[RPBE] NiFe in P-6m2, (11-20) surface, 6.2 Å film: work function = 3.7 eV
[DFT (PBEsol)] (001)-oriented cubic Fe surface in Fm-3m, cubic, 10.3 Å film (remark: doubtful): density of states within about 0.2 eV of the Fermi level = 1.931 states/eV per atom
[PET-MAD-S 1.6 (machine-learned potential)] monoclinic W2MoSi3Ge3 in C2, monoclinic: volume = 14 Å³ per atom
[DFT (PBE)] (11-20)-oriented trigonal Ga3PAs2 surface in P3m1, trigonal, 3.9 Å film: calculated band gap = 1.7 eV